Q: What does SG4 give for Sr2HfTiO6 [I4/m] ([001]–[110] shear strain: +1.5%)?
A: The CBM effective mass is 0.73 m0.